DFT results

## c-Si, iodine substitutional
DD-RSH-CAM results
distance from the I atom to its nearest neighbour, Si (charge +2): 2.70 Å
displacement of the I atom from the lattice site (charge +2): 0.04 Å
distance from the I atom to its nearest neighbour, Si (charge 0): 2.69 Å
displacement of the I atom from the lattice site (charge 0): 0.39 Å